Computed values

Ag1 Cu1 In2 Te4 (space group I-42m) by r²SCAN+rVV10 → nearest neighbours (Cu–Te) 2.56 Å, nearest neighbours (Ag–Te) 2.76 Å, nearest neighbours (In–Te) 2.82 Å